Computed values

trigonal Hf₄Sb₂Te₃S₈ (P3, No. 143)
functional: r²SCAN+rVV10
magnetization M: 0.00 μB/atom

Ni9Au2O13 (Cm)
functional: r2SCAN
remark: the magnetic order is undecided
magnetization M: 0.04 μB/atom

tetragonal V₆WRu (I4/mmm, No. 139)
functional: r2SCAN
average volume per atom: 13.5 Å3/atom

orthorhombic SrNpO₄ (Cmmm, No. 65)
functional: HSE06
theoretical minimum direct energy gap: 3.43 eV

La3BiO7 (Cmcm)
functional: HSE06
theoretical energy gap: 2.72 eV

orthorhombic GeAs (Cmc2₁, No. 36)
functional: r2SCAN
E_f: -0.06 eV per atom

orthorhombic HoNi₄In(0 1 0) slab (Cmmm, No. 65)
functional: RPBE
RPBE adsorption energy of N: -0.09 eV

monoclinic AgCuZnSiTe₄ (Pc, No. 7)
functional: HSE06
theoretical minimum direct energy gap: 1.74 eV
theoretical band-gap energy (incl. SOC): 1.52 eV
ρ_calc: 5.65 g cm⁻³
formation energy with respect to competing phases: -12 meV/atom

CoTi3O7 (P-1)
functional: r2SCAN
G-modulus: 86 GPa
Young's modulus (Y): 226 GPa

triclinic PbSc₇In₇GeF₄₈ (P1, No. 1)
functional: r²SCAN0
theoretical energy gap: 6.75 eV

rhombohedral Sr₃Mg₅Se₈ (R3̄m, No. 166)
functional: r²SCAN+rVV10
ρ_calc: 4.43 g cm⁻³
formation energy with respect to competing phases: 58 meV/atom
cohesive energy: 4.04 eV per atom

cubic Ga₃Al₅N₈ (I4̄3m, No. 217), ion: Cu, by: interstitial, directions: 1
functional: a search for hops corrected in HSE06 (with a learned potential, which alone relaxed some or all structures)
HSE06-calculated migration energy E_m of Cu_i along the easiest route: 1.86 eV

CsAgThTe3 (Cmcm)
functional: HSE06
theoretical energy gap: 1.91 eV

ZrO2 (P21/m)
functional: r2SCAN
E_f: -3.68 eV per atom
observed: ZrO2 (phase not stated): formation enthalpy -3.731 eV/atom (298 K)

monoclinic As₂O₃ (P2₁, No. 4), Ge at the As position (Ge_As)
functional: the study of a defect (r²SCAN+rVV10, along one configuration coordinate)
defect Huang-Rhys factor S: 15.5
room-temperature linewidth of the acceptor emission band: 0.67 eV

hexagonal In₉Se₈ (P6₃/mmc, No. 194), non-spin-polarized
functional: r²SCAN+rVV10
average volume per atom: 31.4 Å3/atom